Simulation summary

1. β-Si3N4 (P63/m), B on N's site, 2c (on the threefold axis) N site, neutral, B relaxed off the site, 1e20 defects/cm³: PBEsol (partly with r²SCAN force constants) + T-matrix and Boltzmann transport (remark: the same calculation in r2SCAN missed its lab check; this method makes the pure crystal's conductivity far too high) mean rate of pure mass-difference scattering of phonons by defects at 2 THz 0.0020 ns⁻¹, mean rate of pure mass-difference scattering of phonons by defects at 3 THz 0.012 ns⁻¹, mean rate of pure mass-difference scattering of phonons by defects at 4 THz 0.025 ns⁻¹, mean rate of pure mass-difference scattering of phonons by defects at 6 THz 0.18 ns⁻¹, mean rate of pure mass-difference scattering of phonons by defects at 8 THz 0.94 ns⁻¹, mean rate of pure mass-difference scattering of phonons by defects at 12 THz 8.3 ns⁻¹
2. bromellite (beryllium monoxide), substitutional In on the Be site, 1E20 defects/cc, defect charge +1, free-carrier scattering off: r²SCAN + T-matrix and Boltzmann transport (remark: this method missed its lab check on dopants that give free carriers) mean rate of pure mass-difference scattering of phonons by defects at 3 THz 21 ns⁻¹, mean rate of pure mass-difference scattering of phonons by defects at 4 THz 310 ns⁻¹, mean rate of pure mass-difference scattering of phonons by defects at 6 THz 140 ns⁻¹, mean rate of pure mass-difference scattering of phonons by defects at 8 THz 58 ns⁻¹, mean rate of pure mass-difference scattering of phonons by defects at 12 THz 48 ns⁻¹, mean rate of pure mass-difference scattering of phonons by defects at 16 THz 59 ns⁻¹